formula	symmetry	theory	calculated band gap [eV]
Hg(OH)F	No. 19	HSE06	2.71
Ca4N2S	No. 62	HSE06	3.01